DFT results

Formula; Symmetry; System; Functional; Remark; Defect formation energy [eV]
Ge1 N2 O1 Si1; No. 8; neutral germanium vacancy, -1.5% biaxial strain in the (001) plane of the ordered structure, 35-atom supercell, referenced to the pure elements; r²SCAN; doubtful: it includes the strain energy of another functional's geometry; 9.70